formula & case & theory & remark & result \\
\hline
Al(CH$_3$CH(CH$_2$)CH$_3$)(Me-amd)(ads) → Al(CH$_3$CH(CH$_2$)CH$_3$)(ads) + Me-amd(ads) on RuAl(110) (Al/Ru termination) & Me-amd: N,N'-dimethylacetamidinate & RPBE//rev-vdW-DF2 & - & reaction barrier measured from the adsorbed reactant 0.37 eV \\
Mo(N(CH$_3$)$_2$)4(a) → Mo(N(CH$_3$)$_2$)3(a) + N(CH$_3$)$_2$(a) on Mo(321) at an H precoverage of 10.8 nm⁻² & 1.67 nm² of surface per periodic cell & r2SCAN+rVV10//rev-vdW-DF2 & the same calculation in rev-vdW-DF2 missed its lab check on clean surfaces' barriers & reaction barrier measured from the adsorbed reactant 0.27 eV; transition-state level on the energy profile, with the gas-phase reactant as zero -3.04 eV \\